DFT results

Crystal, Space group, Case, Theory, Density of states within about 0.4 eV of the Fermi level [states/eV per atom]
As10Te3, R-3m, -, rev-vdW-DF2, 0.185
NbP6O12, R-3, (0001) plane strained biaxially by +2.4%, rVV10, 0.294